DFT results

L-SbOF, N(O), at the defect's most favorable μ limit by r²SCAN+rVV10 with HSE06 band edges (remark: further charges may be stable) -> defect formation energy E^f for a mid-gap Fermi level 2.04 eV
B-Ta2O5, Si(i), at the defect's most favorable μ limit by r²SCAN with HSE06 band edges (remark: further charges may be stable) -> defect formation energy E^f for a mid-gap Fermi level -3.74 eV
rhombohedral PaHBrCl (R3m) by r²SCAN+rVV10 -> area-normalized exfoliation energy 14.6 meV/Å², E_exf per atom 46 meV atom⁻¹, work function difference ΔΦ between the two faces of the monolayer 0.08 eV, net magnetic moment of the monolayer 2 μB per formula unit
monoclinic ZrTe2S6 (C2/m) by r²SCAN+rVV10 -> E_hull 103 meV atom⁻¹, energy of cohesion 3.81 eV per atom, density 4.06 g/cc, ΔHf (incl. SOC) -0.527 eV per atom
CsLiHgTe2 (I-4m2), Te vacancy by r²SCAN+rVV10 with HSE06 band edges -> unpaired-electron count n_unp at a net charge of +2 0.00, unpaired-electron count n_unp at a net charge of 0 0.00, unpaired-electron count n_unp at a net charge of -1 1, unpaired-electron count n_unp at a net charge of -2 0.00
ZrIn (P4/mmm), (100) surface, ending in half a plane of In over Zr by DFT-r2SCAN -> outward shift δz of outer In atoms with respect to mid-slab -0.09 angstrom
half-Heusler TaRuSb, N(Sb) by r²SCAN with HSE06 band edges (remark: further charges may be stable) -> (+4/+1) defect level above the top of the valence band 0.21 eV, (+4/+1) defect level below the bottom of the conduction band 1.08 eV, (+1/0) defect level above the top of the valence band 0.29 eV, (+1/0) defect level below the bottom of the conduction band 1.00 eV, (0/-1) defect level above the top of the valence band 0.32 eV, (0/-1) defect level below the bottom of the conduction band 0.98 eV
scheelite-type CaMoO4 (I41/a), (112) surface, ending in O over O, from the bulk band edges by DFT-HSE06 -> E_vac − E_VBM 8.52 eV